Simulation summary

Within DFT (LDA), AuInSc(10-10) surface [No. 194] (16.5 Å thin film) (remark: doubtful: it includes the strain energy of another functional's geometry) is found to have a surface energy of 1.64 J/m^2.
Within optB86b-vdW, the (100) surface of Mg8Pd2Sn3 [Cmmm] (8.7 Å film) (remark: doubtful: it includes the strain energy of another functional's geometry) is found to have a surface energy of 0.68 J/m^2.